PbLa2Se4 (I-42d) by r2SCAN+rVV10 => volume 27.1 A^3/atom
ordered Hf0.875Ti0.125O2 (P1) by r2SCAN+rVV10 => shear modulus μ 112 GPa, elastic modulus 282 GPa